r²SCAN predicts that LaRhSn2 (space group Cmcm) has a V/N of 24.9 Å³ per atom.
HSE06 gives cesium tetrafluoroaurate(III) (space group P4/mbm) a theoretical bandgap of 4.80 eV.
spin-polarised G₀W₀@r2SCAN gives CrSbO4 (space group I41md) (start: r²SCAN) an E(lowest empty d) − E<sub>CBM</sub> (G0W0, r2SCAN starting point) of 1.33 eV.
optB86b-vdW predicts that W2SeSI2 (space group Imm2) has a V/N of 23.5 Å³ per atom.
r²SCAN gives Cs<sub>2</sub>Rh<sub>2</sub>Sn<sub>3</sub>O<sub>10</sub> (space group C2/m) a density of 6.86 g/cm³, a decomposition energy (negative if stable) of -21 meV/atom and a crystal binding energy relative to isolated atoms of 4.53 eV atom⁻¹.
PBE predicts that K<sub>2</sub>MnVCl<sub>6</sub> (space group P2<sub>1</sub>/c) has a density of 2.69 g/cm³, a decomposition energy (negative if stable) of 33 meV/atom and a crystal binding energy relative to isolated atoms of 3.45 eV atom⁻¹.
r²SCAN predicts that TiTcSi (space group P4/nmm) has a theoretical bandgap of 0.00 eV.
r²SCAN predicts that U<sub>2</sub>Ge<sub>3</sub>Si<sub>3</sub> (space group Pmmm) has a formation energy of -0.28 eV atom⁻¹.
HSE06+D3 predicts that platinic oxide (space group I4<sub>1</sub>/amd) has a total magnetic moment per atom of 0.00 Bohr magnetons per atom.
r²SCAN predicts that ThMgAl (space group P-62m) has a V/N of 25.0 Å³ per atom.
r²SCAN predicts that RaAg<sub>2</sub>GeS<sub>4</sub> (space group I-42m) has a total magnetic moment per atom of 0.00 Bohr magnetons per atom.
r²SCAN gives Np<sub>2</sub>Ru<sub>2</sub>Sn (space group P4/mbm) a maximum local moment m<sub>max</sub> of 3.22 μB, a saturation magnetic polarisation J<sub>s</sub> of 0.70 T, an absolute value of the spin polarization at E<sub>F</sub> of 38 % and an energetic preference for ferromagnetism over the lowest-lying alternative ordering of 21 meV per magnetic atom.
r²SCAN predicts that KLi<sub>4</sub>Br<sub>5</sub> (space group Cc) has a density of 2.73 g/cm³, a decomposition energy (negative if stable) of 37 meV/atom and a crystal binding energy relative to isolated atoms of 3.14 eV atom⁻¹.
r2SCAN+rVV10 gives K2BaI4 (space group Cc) a density of 4.17 g/cm³, a decomposition energy (negative if stable) of 3 meV/atom and a crystal binding energy relative to isolated atoms of 3.27 eV atom⁻¹. When K2BaI4 (I-43d) is measured, the density is 4.12 g/cm³ (Eu-doped).
r²SCAN predicts that WRe<sub>2</sub>B (space group Cmcm) has a shear modulus of 193 GPa and a Young's modulus E of 494 GPa.
r2SCAN+U predicts that Li<sub>2</sub>NiMoO<sub>4</sub> (space group P-1) has a formation energy of -1.91 eV atom⁻¹.